First-principles data

- K2Se3 (Aea2): r2SCAN+rVV10 theoretical density 3.50 g/cm3, decomposition energy ΔEd (compound minus competing phases) 12 meV/atom, cohesive energy (E_coh) 2.93 eV atom⁻¹; vs observed: K2Se3 (Cmc21): density 3.31 g/cm³ (directly measured, not X-ray density)
- BrClLiNa (R3m): DFT-r2SCAN theoretical density 2.82 g/cm3, decomposition energy ΔEd (compound minus competing phases) 31 meV/atom, cohesive energy (E_coh) 3.23 eV atom⁻¹
- AlBO3 (Pbca), treated as non-magnetic: DFT-r2SCAN theoretical density 3.69 g/cm3, cohesive energy (E_coh) 6.57 eV atom⁻¹
- Co3CuO4 (I4/mcm): r2SCAN+U theoretical density 6.53 g/cm3, decomposition energy ΔEd (compound minus competing phases) 47 meV/atom
- LuAgMg2S4 (Cmmm): DFT-r2SCAN theoretical density 4.93 g/cm3, decomposition energy ΔEd (compound minus competing phases) 54 meV/atom, cohesive energy (E_coh) 4.35 eV atom⁻¹
- LuPtSn (P-62m): DFT-r2SCAN theoretical density 13.01 g/cm3, decomposition energy ΔEd (compound minus competing phases) -137 meV/atom, cohesive energy (E_coh) 5.55 eV atom⁻¹, N(EF) 0.29 per eV per atom
- Y4BiTiTe4 (I4/m): DFT-r2SCAN theoretical density 6.43 g/cm3, decomposition energy ΔEd (compound minus competing phases) 145 meV/atom, cohesive energy (E_coh) 4.51 eV atom⁻¹, N(EF) 0.65 per eV per atom
- Ac4As3 (I-43d): r2SCAN+rVV10 theoretical density 8.56 g/cm3, decomposition energy ΔEd (compound minus competing phases) 125 meV/atom, cohesive energy (E_coh) 4.90 eV atom⁻¹, N(EF) 0.92 per eV per atom
- BaBiO3 (Pm-3m): r2SCAN+rVV10 theoretical density 7.93 g/cm3, decomposition energy ΔEd (compound minus competing phases) 28 meV/atom, cohesive energy (E_coh) 4.71 eV atom⁻¹, N(EF) 0.16 per eV per atom; vs observed: BaBiO3 (orthorhombic): density 7.88 g/cm³
- SrBr2 (Pbca): DFT-r2SCAN theoretical density 4.03 g/cm3, decomposition energy ΔEd (compound minus competing phases) -830 meV/atom, cohesive energy (E_coh) 3.90 eV atom⁻¹; vs observed: SrBr2 (P4/n): density 4.22 g/cm³ (288 to 298 K), cohesive energy 3.83 eV per atom (heats of formation)
- BiGaMg2O6 (R3): DFT-r2SCAN theoretical density 6.43 g/cm3, decomposition energy ΔEd (compound minus competing phases) 36 meV/atom, cohesive energy (E_coh) 4.59 eV atom⁻¹
- Ba6CeO8 (Fm-3m): DFT-r2SCAN theoretical density 5.57 g/cm3, decomposition energy ΔEd (compound minus competing phases) 21 meV/atom, cohesive energy (E_coh) 5.56 eV atom⁻¹
- InO6Sb3 (P21): r2SCAN+rVV10 theoretical density 5.69 g/cm3, decomposition energy ΔEd (compound minus competing phases) 102 meV/atom, cohesive energy (E_coh) 4.28 eV atom⁻¹
- KIn2PTe2 (P-4m2): r2SCAN+rVV10 theoretical density 4.79 g/cm3, decomposition energy ΔEd (compound minus competing phases) 49 meV/atom, cohesive energy (E_coh) 3.12 eV atom⁻¹
- In2PS (P4/mmm): DFT-r2SCAN theoretical density 5.74 g/cm3, decomposition energy ΔEd (compound minus competing phases) 125 meV/atom, cohesive energy (E_coh) 3.20 eV atom⁻¹, N(EF) 0.22 per eV per atom
- ErInO3 (R3c): DFT-r2SCAN theoretical density 8.21 g/cm3, decomposition energy ΔEd (compound minus competing phases) 46 meV/atom